Calculated properties

According to DFT-r2SCAN, an O atom (bonded to 1 In and 2 Zn; 3.46 Å from the defect) at an O vacancy (charge 0; the missing O was bonded to 1 In, 1 Ga and 2 Zn; nearest metals Ga at 1.7 Å, In at 1.8 Å, Zn at 2.5 Å, Zn at 2.6 Å and Ga at 3.4 Å) in amorphous InGaZnO4 generated with a cooling rate of 270 K/ps (remark: such values missed their lab check; a learned potential made the glass) has a C_Q(¹⁷O) of 4.81 MHz and an electric field gradient asymmetry parameter of 0.47.